Computed values

DFT-HSE06 gives Sc2Sb (P4/nmm) a calculated band gap Eg of 0.00 eV.
DFT-r2SCAN predicts that the (0001) surface of Hf6In2N (P-3m1) (10.2 Å film) has a calculated band gap Eg of 0.00 eV.
PBEsol+DMFT gives the (100) surface plane of β-BiFeO3 (Pnma, orthorhombic) (8.3 Å thick film) (remark: not the ground state) a calculated band gap Eg of 3.02 eV.
DFT-HSE06 gives the (100) surface plane of CsBi2F7 (Cmmm, orthorhombic) (7.3 Å thick film) a calculated band gap Eg of 5.06 eV.